Relaxed structures from a DFT study of Ir on Al's site in Al8SbAs7 (F-43m)

They can include metastable forms and reference structures, such as a clean host or a free molecule. Learned potentials proposed many of the starting structures, and made any amorphous part.

A periodic cell (Al31As28IrSb4, charge -4, atomic moments summing to 0.9 μB), relaxed in r2SCAN:
64
Lattice="0 11.485 0 -11.485 0 0 0 0 11.485" pbc="T T T"
As -5.739 0.018 0.005
As -8.608 8.621 0.002
Sb 0 11.483 0.005
Al -4.282 1.445 1.431
Al -1.446 4.31 1.438
Al -10.038 7.199 1.431
Al -7.174 10.035 1.443
Al -9.978 1.507 1.505
Al -7.252 4.232 1.506
Al -4.244 7.238 1.497
Al -1.506 9.973 1.529
As -2.871 0.027 2.869
As -5.73 2.854 2.854
As -0.009 2.876 2.867
As -2.869 5.741 2.875
As -8.627 5.753 2.858
As -11.452 8.609 2.869
As -5.739 8.613 2.877
As -8.61 11.474 2.867
Al -7.241 1.495 4.243
Al -9.989 4.244 4.245
Al -1.447 1.445 4.315
Al -4.352 4.327 4.316
Al -7.146 7.128 4.324
Al -1.541 7.306 4.254
Al -4.176 9.945 4.259
Al -10.033 10.031 4.317
As -11.467 0.012 5.738
As -8.616 2.867 5.741
As -2.873 2.892 5.734
As -5.744 5.723 5.742
Sb -0.024 5.749 5.731
As -8.584 8.608 5.74
Sb -5.738 11.463 5.733
As -2.871 8.61 5.776
Al -7.155 4.327 7.136
Ir -4.32 7.187 7.075
Al -1.456 10.031 7.13
Al -10.04 1.443 7.162
Al -4.245 1.498 7.236
Al -9.987 7.238 7.235
Al -1.56 4.302 7.292
Al -7.18 9.928 7.299
As -8.605 0.008 8.602
As -11.475 2.882 8.6
As -5.741 2.889 8.606
As -8.591 5.747 8.605
As -2.958 5.839 8.581
As -5.649 8.54 8.603
As -0.014 8.616 8.607
As -2.867 11.473 8.61
Al -7.172 1.442 10.031
Al -1.501 1.504 9.974
Al -10.04 4.315 10.028
Al -4.201 4.282 9.952
Al -1.474 7.142 10.026
Al -7.204 7.286 9.957
Al -9.983 9.979 9.975
Al -4.343 10.022 10.035
As -8.616 2.871 11.458
As -2.864 2.88 11.482
As -11.468 5.747 11.483
Sb -5.751 5.733 11.481
As -2.865 8.62 11.481

A periodic cell (Al31As28IrSb4, charge -3, atomic moments summing to 0.7 μB), relaxed in r2SCAN:
64
Lattice="0 11.485 0 -11.485 0 0 0 0 11.485" pbc="T T T"
As -5.736 0.022 0.003
As -2.864 2.869 0
As -11.462 5.748 0.003
As -8.614 8.62 -0.001
Al -4.293 1.448 1.433
Al -1.433 4.313 1.426
Al -10.036 7.191 1.433
Al -7.171 10.051 1.425
Al -9.993 1.49 1.49
Al -7.237 4.247 1.496
Al -4.254 7.23 1.482
Al -1.501 9.983 1.505
As -2.869 0.026 2.86
As -5.737 2.87 2.871
As -0.006 2.87 2.869
As -8.614 5.747 2.871
As -2.873 5.733 2.865
As -11.459 8.614 2.86
As -5.751 8.611 2.865
As -8.613 11.477 2.869
Al -1.523 7.285 4.236
Al -4.199 9.961 4.235
Al -1.438 1.432 4.324
Al -7.23 1.484 4.255
Al -10 4.254 4.255
Al -4.359 4.354 4.344
Al -7.13 7.125 4.343
Al -10.052 10.046 4.323
As -8.613 2.871 5.735
As -2.876 2.886 5.733
Sb -0.032 5.746 5.734
As -8.597 8.608 5.733
As -2.858 8.626 5.715
Sb -5.738 11.451 5.733
As -11.481 0.002 5.754
As -5.689 5.795 5.802
Al -7.133 4.351 7.122
Ir -4.23 7.252 7.146
Al -1.479 10.005 7.138
Al -10.045 1.439 7.153
Al -4.254 1.489 7.226
Al -9.995 7.23 7.226
Al -1.551 4.293 7.285
Al -7.19 9.933 7.284
As -8.607 0.007 8.6
As -11.477 2.876 8.601
As -5.745 2.884 8.601
As -8.599 5.739 8.601
As -2.937 5.804 8.612
As -5.679 8.546 8.611
As -0.018 8.605 8.608
As -2.879 11.466 8.608
Al -7.168 1.438 10.037
Al -1.502 1.491 9.972
Al -10.046 4.316 10.038
Al -4.212 4.267 9.964
Al -1.468 7.138 10.028
Al -7.217 7.273 9.963
Al -9.993 9.982 9.972
Al -4.346 10.015 10.028
As -8.614 2.869 11.468
Sb -5.752 5.732 11.47
As -2.867 8.617 11.477
Sb -0.004 11.48 11.475

A periodic cell (Al31As28IrSb4, charge -1, atomic moments summing to 0.6 μB), relaxed in r2SCAN:
64
Lattice="0 11.485 0 -11.485 0 0 0 0 11.485" pbc="T T T"
Sb -5.762 5.724 0.013
As -2.867 8.626 0.002
Al -4.303 1.442 1.415
Al -1.431 4.313 1.416
Al -10.041 7.182 1.416
Al -7.174 10.047 1.417
Al -9.994 1.489 1.482
Al -7.254 4.235 1.501
Al -4.252 7.229 1.479
Al -1.478 9.999 1.484
As -2.855 0.034 2.836
As -11.455 8.621 2.846
As -5.744 2.862 2.864
As 0 2.877 2.859
As -8.614 5.746 2.879
As -2.869 5.734 2.854
As -5.742 8.616 2.856
As -8.611 11.478 2.859
Al -7.237 1.484 4.249
Al -1.498 7.262 4.21
Al -4.225 10.014 4.199
Al -1.425 1.437 4.302
Al -10.005 4.255 4.257
Al -4.328 4.326 4.311
Al -7.126 7.153 4.332
Al -10.039 10.047 4.308
As -11.466 0.012 5.726
As -8.604 2.883 5.735
As -2.882 2.865 5.719
Sb -0.029 5.755 5.732
As -8.599 8.6 5.731
As -2.849 8.663 5.67
Sb -5.735 11.469 5.726
As -5.664 5.771 5.804
Al -10.042 1.44 7.148
Ir -4.204 7.255 7.135
Al -1.443 10.056 7.128
Al -4.255 1.486 7.226
Al -7.142 4.331 7.151
Al -1.56 4.286 7.225
Al -9.996 7.228 7.225
Al -7.178 9.934 7.236
As -5.761 2.852 8.606
As -0.011 2.887 8.589
As -8.612 5.733 8.6
As -2.996 5.765 8.621
As -5.668 8.525 8.621
As -0.026 8.609 8.589
As -8.603 11.464 8.591
As -2.871 11.473 8.599
Al -7.185 1.414 10.041
Al -1.495 1.492 9.968
Al -4.278 4.222 10.003
Al -10.061 4.312 10.033
Al -7.225 7.225 9.982
Al -1.478 7.174 10.027
Al -9.999 9.976 9.965
Al -4.315 10.039 10.042
Sb -11.478 0.001 11.46
As -5.743 0.004 11.478
As -8.624 2.866 11.463
As -2.863 2.866 11.477
As -0.002 5.747 11.464
As -8.611 8.613 11.468

A periodic cell (Al31As28IrSb4, charge -1, atomic moments summing to 1.9 μB), relaxed in r2SCAN:
64
Lattice="0 11.485 0 -11.485 0 0 0 0 11.485" pbc="T T T"
As -2.864 2.871 0.002
As -8.613 8.62 0.001
Al -4.3 1.434 1.43
Al -1.428 4.314 1.426
Al -10.05 7.184 1.429
Al -7.17 10.056 1.426
Al -9.989 1.495 1.486
Al -7.229 4.254 1.487
Al -4.25 7.234 1.487
Al -1.494 9.989 1.491
As -2.869 0.006 2.867
As -5.735 2.873 2.863
As -0.003 2.87 2.866
As -8.611 5.749 2.863
As -2.866 5.738 2.865
As -11.478 8.615 2.867
As -5.746 8.617 2.865
As -8.614 11.481 2.866
Al -7.231 1.494 4.244
Al -9.991 4.253 4.244
Al -1.432 1.429 4.309
Al -4.32 4.325 4.32
Al -7.159 7.164 4.32
Al -1.502 7.247 4.255
Al -4.237 9.981 4.255
Al -10.055 10.052 4.31
As -11.48 0.004 5.739
Sb -5.743 -0.001 5.738
As -8.61 2.874 5.734
As -2.868 2.872 5.73
Sb 0 5.741 5.738
As -8.611 8.616 5.73
As -5.723 5.761 5.756
As -2.885 8.599 5.755
Al -10.048 1.436 7.16
Al -4.248 1.493 7.23
Al -7.159 4.325 7.153
Al -1.499 4.253 7.241
Al -9.991 7.235 7.23
Ir -4.3 7.184 7.184
Al -7.231 9.985 7.241
Al -1.444 10.04 7.153
As -8.615 0.013 8.609
As -11.47 2.869 8.609
As -5.743 2.877 8.607
As -8.607 5.741 8.607
As -2.876 5.755 8.6
As -5.729 8.608 8.6
As -0.004 8.615 8.608
As -2.869 11.479 8.608
Al -7.17 1.437 10.045
Al -1.491 1.493 9.984
Al -10.046 4.314 10.045
Al -4.232 4.256 9.977
Al -1.439 7.162 10.041
Al -7.227 7.252 9.977
Al -9.992 9.993 9.984
Al -4.321 10.045 10.041
As -5.74 0.011 11.482
Sb 0 0 11.483
As -8.608 2.876 11.475
As -11.473 5.744 11.482
Sb -5.741 5.743 11.473
As -2.869 8.614 11.474

A periodic cell (Al31As28IrSb4, charge +1, atomic moments summing to 0.6 μB), relaxed in r2SCAN:
64
Lattice="0 11.485 0 -11.485 0 0 0 0 11.485" pbc="T T T"
Sb -5.744 5.741 0.001
Al -4.296 1.432 1.422
Al -1.429 4.309 1.418
Al -10.05 7.186 1.421
Al -7.173 10.055 1.418
Al -9.987 1.496 1.483
Al -7.237 4.246 1.486
Al -4.248 7.235 1.479
Al -1.482 10 1.476
As -2.856 0.008 2.851
As -5.736 2.885 2.873
As 0.001 2.875 2.858
As -8.597 5.748 2.873
As -2.863 5.746 2.851
As -11.474 8.626 2.85
As -5.738 8.619 2.851
As -8.608 11.483 2.858
Al -7.232 1.494 4.237
Al -9.988 4.251 4.238
Al -1.477 7.231 4.216
Al -4.252 10.006 4.215
Al -1.422 1.43 4.29
Al -4.269 4.324 4.308
Al -7.158 7.213 4.309
Al -10.055 10.062 4.29
As -11.48 0.004 5.721
Sb -5.733 0.001 5.727
As -8.602 2.88 5.731
As -2.873 2.855 5.72
Sb -11.482 5.75 5.727
As -8.629 8.61 5.719
As -2.885 8.598 5.746
As -5.707 5.775 5.819
Al -10.048 1.434 7.145
Al -4.251 1.49 7.227
Al -7.185 4.298 7.204
Al -1.503 4.251 7.179
Al -9.993 7.232 7.227
Ir -4.284 7.199 7.167
Al -7.231 9.979 7.178
Al -1.417 10.066 7.166
As -5.753 2.849 8.607
As -0.007 2.881 8.598
As -8.634 5.729 8.606
As -2.954 5.757 8.579
As -5.725 8.53 8.58
As 0 8.62 8.594
As -8.601 11.475 8.598
As -2.863 11.482 8.594
Al -7.18 1.422 10.047
Al -1.49 1.492 9.977
Al -4.288 4.22 10
Al -10.062 4.303 10.048
Al -7.263 7.194 9.998
Al -1.436 7.211 10.033
Al -9.989 9.992 9.978
Al -4.27 10.047 10.034
Sb -11.477 0.005 11.471
As -8.613 2.871 11.47
As -2.863 2.87 11.474
As -0.01 5.743 11.463
As -8.611 8.62 11.474
As -2.866 8.616 11.475
As -5.739 11.474 11.463

A periodic cell (Al31As28IrSb4, charge -3, atomic moments summing to 0.6 μB), relaxed in r2SCAN with forces of up to 0.15 eV/Å left:
64
Lattice="0 11.485 0 -11.485 0 0 0 0 11.485" pbc="T T T"
As -2.862 2.857 0.011
As -2.844 8.637 0.008
Sb -11.191 0.261 0.235
Sb -5.924 5.579 0.194
Al -4.315 1.415 1.436
Al -10.058 7.153 1.433
Al -4.266 7.175 1.44
Al -7.19 9.979 1.425
Al -1.382 10.092 1.437
Al -1.373 4.244 1.469
Al -7.693 3.782 1.708
Ir -9.4 1.802 1.755
As -2.849 0.001 2.86
As -11.362 2.855 2.889
As -5.693 2.852 2.871
As -8.668 5.739 2.912
As -2.856 5.713 2.861
As -5.705 8.588 2.869
As -0.038 8.578 2.862
As -8.648 11.212 2.926
Al -7.734 1.762 3.75
Al -1.565 7.262 4.243
Al -1.383 1.463 4.264
Al -10.096 4.329 4.332
Al -4.307 4.285 4.293
Al -7.174 7.148 4.281
Al -10.089 9.948 4.348
Al -4.319 10.08 4.274
Sb -5.894 0.177 5.598
As -8.662 2.922 5.743
As -2.866 2.86 5.714
As -5.731 5.729 5.731
As -8.589 8.571 5.745
As -0.009 11.459 5.733
Sb -0.095 5.842 5.831
As -2.924 8.661 5.753
Al -10.054 1.428 7.147
Al -4.257 1.445 7.187
Al -1.571 4.25 7.248
Al -7.167 4.279 7.158
Al -4.323 7.178 7.186
Al -7.169 10.019 7.156
Al -1.443 10.059 7.196
Al -9.974 7.284 7.275
As -5.7 2.863 8.585
As -0.046 2.864 8.561
As -8.591 5.752 8.562
As -5.747 8.605 8.622
As -8.608 11.449 8.556
As -2.839 0.006 8.657
As -2.928 5.746 8.668
As -11.482 8.667 8.671
Al -10.088 4.339 9.928
Al -7.173 1.41 9.966
Al -7.192 7.152 10.029
Al -1.392 1.462 10.086
Al -4.332 4.268 10.087
Al -1.44 7.179 10.065
Al -4.307 10.041 10.057
Al -10.003 10.086 10.077
As -8.617 2.922 11.153
As 0.001 5.718 11.464
As -8.616 8.569 11.45
As -5.77 11.468 11.476

A periodic cell (Al31As28IrSb4, charge -3, atomic moments summing to 0.7 μB), relaxed in r2SCAN with forces of up to 0.16 eV/Å left:
64
Lattice="0 11.485 0 -11.485 0 0 0 0 11.485" pbc="T T T"
As -2.868 2.867 0.002
As -8.62 8.615 0
Sb -11.256 0.229 0.179
Sb -5.951 5.54 0.234
Al -4.318 1.426 1.431
Al -10.057 7.162 1.432
Al -4.298 7.185 1.415
Al -1.406 10.077 1.407
Al -1.393 4.263 1.464
Al -7.221 10.082 1.465
Ir -9.58 1.869 1.552
Al -7.821 3.656 1.782
As -2.85 -0.001 2.846
As -2.865 5.75 2.85
As -0.003 8.628 2.848
As -8.643 0.035 2.893
As -11.416 2.842 2.873
As -5.739 2.823 2.896
As -8.664 5.736 2.901
As -5.731 8.618 2.851
Al -7.264 1.461 4.249
Al -1.495 7.248 4.23
Al -4.244 10.003 4.232
Al -1.399 1.464 4.262
Al -10.047 4.248 4.276
Al -4.321 4.303 4.267
Al -7.179 7.157 4.266
Al -10.027 10.068 4.274
As -2.872 2.883 5.691
As -5.739 5.741 5.719
As -8.598 8.607 5.694
As -2.875 8.619 5.746
As -0.009 11.475 5.72
As -8.613 2.882 5.757
Sb -0.03 5.788 5.792
Sb -5.714 11.475 5.776
Al -10.06 1.425 7.154
Al -4.193 1.51 7.228
Al -7.175 4.308 7.172
Al -1.559 4.262 7.227
Al -4.318 7.17 7.179
Al -9.974 7.298 7.232
Al -7.22 9.935 7.223
Al -1.429 10.061 7.179
As -2.838 0.001 8.643
As -5.694 2.884 8.57
As -0.056 2.866 8.554
As -8.601 5.794 8.564
As -0.003 8.651 8.643
As -8.621 11.431 8.557
As -2.925 5.739 8.655
As -5.747 8.567 8.652
Al -7.158 1.399 9.925
Al -10.092 4.338 9.913
Al -1.418 1.457 10.063
Al -4.343 4.288 10.093
Al -7.199 7.146 10.088
Al -1.442 7.173 10.053
Al -4.315 10.046 10.054
Al -10.031 10.067 10.063
As -8.551 2.952 11.064
As -5.766 0.003 11.463
As -11.483 5.724 11.458
As -2.86 8.627 11.471

A periodic cell (Al31As28IrSb4, charge -2, atomic moments summing to 1.2 μB), relaxed in r2SCAN with forces of up to 0.11 eV/Å left:
64
Lattice="0 11.485 0 -11.485 0 0 0 0 11.485" pbc="T T T"
As -2.86 2.876 0.009
Sb -5.916 5.587 0.174
Sb -11.209 0.261 0.263
Al -4.299 1.419 1.422
Al -10.056 7.145 1.434
Al -4.256 7.167 1.429
Al -7.135 9.96 1.413
Al -1.401 10.076 1.438
Al -1.362 4.256 1.461
Al -7.635 3.817 1.676
Ir -9.34 1.725 1.81
As -2.849 0.003 2.855
As -11.342 2.845 2.858
As -5.672 2.873 2.854
As -8.663 5.725 2.906
As -2.846 5.718 2.854
As -5.693 8.566 2.869
As -0.042 8.572 2.855
As -8.658 11.17 2.919
Al -7.633 1.749 3.83
Al -1.37 1.456 4.246
Al -1.569 7.267 4.249
Al -4.307 10.063 4.246
Al -10.101 4.333 4.326
Al -4.295 4.307 4.29
Al -7.173 7.134 4.281
Al -10.12 9.913 4.376
Sb -5.93 0.136 5.566
As -8.669 2.933 5.749
As -2.864 2.857 5.693
As -5.729 5.731 5.734
As -8.606 8.545 5.748
As -0.006 11.465 5.734
Sb -0.101 5.836 5.829
As -2.926 8.673 5.759
Al -10.057 1.431 7.155
Al -4.29 1.481 7.158
Al -1.577 4.244 7.243
Al -7.175 4.299 7.163
Al -4.327 7.185 7.184
Al -7.216 10 7.167
Al -1.447 10.073 7.199
Al -9.995 7.273 7.292
As -2.865 0.026 8.634
As -5.719 2.872 8.585
As -0.044 2.872 8.563
As -8.6 5.756 8.582
As -5.755 8.616 8.615
As -8.618 11.452 8.568
As -2.928 5.75 8.656
As -0.003 8.68 8.678
Al -10.092 4.34 9.95
Al -7.18 1.415 9.976
Al -7.197 7.171 10.033
Al -4.312 10.055 10.046
Al -1.401 1.484 10.084
Al -4.326 4.274 10.072
Al -1.447 7.186 10.058
Al -10.005 10.092 10.095
As -8.645 2.898 11.203
As -0.003 5.732 11.459
As -8.619 8.582 11.47
As -2.855 8.642 11.479
As -5.764 11.482 11.475

A periodic cell (Al31As28IrSb4, charge -4), relaxed in r2SCAN with forces of up to 0.13 eV/Å left:
64
Lattice="0 11.485 0 -11.485 0 0 0 0 11.485" pbc="T T T"
As -2.869 2.872 0.013
As -2.849 8.625 0.006
Sb -5.95 5.551 0.197
Sb -11.176 0.288 0.267
Al -4.328 1.428 1.44
Al -10.055 7.156 1.433
Al -4.276 7.153 1.433
Al -7.14 9.95 1.423
Al -1.387 10.101 1.421
Al -1.403 4.272 1.491
Al -7.765 3.718 1.718
Ir -9.455 1.849 1.846
As -8.598 11.19 2.839
As -2.855 0.005 2.857
As -11.435 2.896 2.901
As -5.712 2.855 2.88
As -8.666 5.741 2.907
As -2.871 5.731 2.873
As -5.674 8.567 2.871
As -0.038 8.591 2.853
Al -7.767 1.748 3.73
Al -1.551 7.268 4.244
Al -1.399 1.487 4.258
Al -10.098 4.315 4.311
Al -4.318 4.284 4.294
Al -7.177 7.152 4.278
Al -10.048 9.988 4.287
Al -4.314 10.079 4.276
Sb -5.891 0.176 5.603
As -8.661 2.921 5.744
As -2.876 2.869 5.723
As -5.734 5.735 5.737
As -8.594 8.579 5.73
As -11.479 11.473 5.701
Sb -0.076 5.847 5.833
As -2.908 8.668 5.758
Al -10.054 1.432 7.146
Al -7.172 10.009 7.149
Al -4.249 1.444 7.19
Al -7.175 4.277 7.162
Al -1.563 4.253 7.244
Al -4.317 7.182 7.187
Al -1.415 10.073 7.186
Al -9.961 7.293 7.281
As -8.603 11.441 8.549
As -5.69 2.864 8.572
As -0.047 2.866 8.568
As -8.599 5.741 8.571
As -5.745 8.603 8.623
As -2.82 0.009 8.654
As -2.92 5.749 8.668
As -11.469 8.681 8.678
Al -7.166 1.414 9.952
Al -10.06 4.298 9.966
Al -7.194 7.141 10.027
Al -1.387 1.463 10.108
Al -4.339 4.271 10.081
Al -1.428 7.181 10.066
Al -4.294 10.043 10.051
Al -9.996 10.109 10.102
As -8.655 2.807 11.174
As -8.604 8.568 11.447
As -11.482 5.713 11.467
As -5.756 11.468 11.465

A periodic cell (Al63As56IrSb8), relaxed in r2SCAN:
128
Lattice="-11.485 0 11.485 0 11.485 11.485 -11.485 11.485 0" pbc="T T T"
As -8.619 8.604 0.016
As -5.721 2.866 2.865
As -8.61 5.744 2.872
As -5.743 8.607 2.876
As -14.337 11.487 2.873
As -8.718 11.358 2.988
Al -4.28 4.299 4.298
Al -7.161 7.158 4.316
Al -12.848 12.897 4.272
Al -10.075 9.945 4.415
As -8.609 2.876 5.737
As -5.711 5.731 5.731
As -14.316 14.342 5.711
As -8.579 8.569 5.787
As -11.488 11.466 5.765
Sb -5.735 11.481 5.75
As -8.619 14.345 5.758
Al -7.163 4.317 7.156
Al -10.004 7.242 7.239
Al -4.295 7.173 7.17
Al -12.941 10.057 7.188
Al -10.058 12.908 7.185
Al -15.726 12.986 7.223
Al -12.971 15.727 7.232
Al -7.219 9.985 7.26
As -5.752 2.877 8.609
As -8.584 5.784 8.567
As -11.503 8.623 8.614
As -5.696 8.622 8.627
As -14.383 11.481 8.626
As -8.609 11.488 8.621
As -11.486 14.349 8.621
As -5.747 14.354 8.616
As -14.341 17.238 8.612
As -8.621 17.216 8.617
Al -10.084 4.417 9.942
Al -12.948 7.2 10.046
Al -7.221 7.253 9.984
Al -9.995 9.992 9.991
Al -18.72 12.953 10.049
Al -12.997 12.979 9.996
Al -15.734 15.741 9.981
Al -15.848 10.074 10.064
Al -4.282 10.07 10.068
Al -7.17 12.915 10.06
Al -10.058 15.788 10.059
Al -12.901 18.662 10.061
As -8.764 2.979 11.388
As -14.34 2.878 11.484
Sb -5.744 5.743 11.48
As -11.497 5.779 11.45
As -14.388 8.633 11.475
As -8.609 8.619 11.484
As -17.298 11.503 11.492
Sb -11.494 11.486 11.485
As -5.732 11.491 11.492
As -14.38 14.353 11.492
As -8.613 14.353 11.484
As -11.487 17.217 11.493
Sb -5.744 17.225 11.485
As -14.309 20.13 11.486
Sb -22.834 11.618 11.612
Al -12.856 4.29 12.885
Al -10.061 7.184 12.901
Al -18.7 10.048 12.95
Al -7.169 10.056 12.913
Al -15.839 12.918 12.91
Al -4.286 12.917 12.915
Al -18.781 15.734 12.947
Al -12.935 15.791 12.914
Al -10.059 18.65 12.925
Al -15.724 7.224 12.981
Al -12.999 9.997 12.976
Ir -21.196 12.975 13.007
Al -9.997 12.98 12.979
Al -7.232 15.727 12.983
Al -15.722 18.736 12.969
Al -12.912 21.506 13.004
As -22.843 14.252 14.219
As -14.319 5.716 14.341
As -8.621 5.766 14.346
As -11.487 8.62 14.344
As -14.379 11.499 14.347
As -8.611 11.483 14.35
As -17.291 14.343 14.337
As -5.743 8.616 14.351
As -11.499 14.36 14.352
As -14.384 17.208 14.352
As -11.485 20.069 14.381
Al -12.967 7.229 15.725
Al -15.727 9.984 15.737
Al -18.77 12.945 15.731
Al -7.23 12.982 15.724
Al -21.444 15.693 15.689
Al -9.995 15.734 15.729
Al -13.011 18.704 15.734
Al -15.728 21.476 15.73
Al -10.059 10.058 15.783
Al -12.932 12.92 15.784
Al -15.847 15.782 15.773
Al -18.664 18.665 15.787
As -14.336 8.612 17.235
As -8.624 8.617 17.214
As -11.487 11.495 17.211
Sb -5.742 11.486 17.224
As -14.387 14.356 17.198
Sb -22.956 17.198 17.201
As -17.248 17.226 17.222
Sb -11.494 17.229 17.222
As -14.369 20.096 17.238
Al -10.062 12.932 18.642
Al -12.899 10.063 18.658
Al -15.715 12.976 18.74
Al -13.016 15.74 18.691
Al -18.666 15.789 18.661
Al -21.474 18.72 18.721
Al -15.818 18.659 18.656
Al -18.733 21.479 18.713
As -14.305 11.489 20.13
As -8.625 11.501 20.08
As -11.492 14.389 20.056
As -14.373 17.24 20.091
As -22.965 20.123 20.121
As -17.244 20.101 20.098
Al -12.911 13.011 21.503
Al -15.731 15.732 21.474
Al -18.731 18.717 21.48
Al -21.45 21.508 21.507

A periodic cell (Al63As56IrSb8, charge +2), relaxed in r2SCAN with forces of up to 0.11 eV/Å left:
128
Lattice="-11.485 0 11.485 0 11.485 11.485 -11.485 11.485 0" pbc="T T T"
As -2.885 2.874 0.012
Sb -5.742 5.739 0.002
As -2.884 0.013 2.872
As -5.742 2.873 2.871
As -2.875 5.74 2.882
As -5.751 8.616 2.878
Al -4.322 4.308 4.308
Al -7.18 7.165 4.304
Al -10.1 10.026 4.335
Al -12.942 12.877 4.335
Sb -5.742 0.006 5.738
As -8.612 2.873 5.741
As -2.87 2.881 5.736
Sb -11.48 5.741 5.739
As -5.742 5.748 5.742
Sb -0.014 5.738 5.738
As -14.355 8.614 5.749
As -8.605 8.615 5.733
Sb -5.747 11.472 5.737
As -2.87 8.617 5.751
As -11.485 11.488 5.753
As -8.615 14.36 5.767
Al -7.176 4.308 7.162
Al -10.005 7.242 7.237
Al -4.31 7.175 7.174
Al -12.922 10.047 7.18
Al -7.246 9.993 7.249
Al -10.054 12.917 7.192
Al -15.729 12.966 7.239
Al -12.977 15.726 7.249
As -8.609 0.011 8.597
As -11.472 2.874 8.596
As -5.748 2.881 8.615
As -8.601 5.74 8.61
As -14.355 5.751 8.612
As -2.868 5.754 8.615
As -17.217 8.613 8.611
As -11.491 8.618 8.614
As -5.731 8.616 8.614
As -0.011 8.63 8.63
As -14.352 11.48 8.614
As -8.616 11.492 8.62
As -2.856 11.471 8.627
As -11.478 14.356 8.62
As -5.746 14.356 8.614
As -8.614 17.224 8.611
Al -10.095 4.342 10.022
Al -12.922 7.184 10.044
Al -7.241 7.25 9.994
Al -15.784 10.046 10.043
Al -9.993 9.994 9.993
Al -18.633 12.876 10.027
Al -12.975 12.976 9.992
Al -15.719 15.726 9.992
Al -4.319 10.062 10.064
Al -7.177 12.922 10.054
Al -10.046 15.792 10.053
Al -12.906 18.65 10.063
Sb -5.746 5.735 11.469
As -11.484 5.758 11.483
As -14.352 8.618 11.476
As -8.614 8.62 11.49
As -2.852 8.63 11.473
As -17.213 11.487 11.48
Sb -11.481 11.489 11.485
As -5.752 11.489 11.486
As -20.127 14.335 11.512
As -14.349 14.355 11.489
As -8.614 14.355 11.479
As -11.481 17.216 11.485
As -8.61 20.082 11.492
Sb -22.902 11.557 11.551
Al -12.945 4.343 12.873
Al -10.054 7.193 12.915
Al -18.632 10.028 12.867
Al -7.178 10.057 12.919
Al -15.776 12.915 12.912
Al -4.333 12.919 12.916
Al -12.914 15.792 12.919
Al -10.051 18.635 12.914
Al -15.731 7.243 12.961
Al -12.974 9.994 12.973
Ir -21.439 13.01 13.016
Al -9.989 12.981 12.977
Al -18.71 15.745 13.028
Al -7.241 15.728 12.975
Al -15.731 18.725 12.986
Al -12.99 21.463 13.036
As -20.119 11.512 14.335
As -22.941 14.335 14.328
As -8.609 5.77 14.357
As -11.477 8.622 14.354
As -5.745 8.617 14.352
As -14.347 11.492 14.352
As -8.613 11.483 14.354
As -17.197 14.362 14.353
As -11.488 14.356 14.353
As -14.354 17.224 14.351
As -8.614 17.226 14.354
As -11.474 20.081 14.355
Al -12.975 7.251 15.725
Al -15.719 9.994 15.721
Al -18.709 13.037 15.741
Al -7.239 12.979 15.728
Al -21.424 15.746 15.742
Al -9.992 15.729 15.727
Al -12.991 18.712 15.743
Al -15.74 21.465 15.742
Al -10.047 10.057 15.789
Al -12.912 12.922 15.789
Al -15.784 15.807 15.804
Al -18.646 18.671 15.804
As -8.613 8.616 17.221
As -11.481 11.488 17.217
As -14.352 14.356 17.22
As -17.226 17.228 17.227
Al -12.905 10.062 18.648
Al -10.05 12.918 18.635
Al -15.728 12.993 18.723
Al -12.99 15.743 18.713
Al -18.648 15.804 18.667
Al -21.463 18.726 18.721
Al -15.795 18.658 18.656
Al -18.708 21.465 18.71
Al -12.992 13.038 21.459
Al -15.738 15.742 21.462
Al -18.707 18.712 21.461
Al -21.415 21.463 21.461
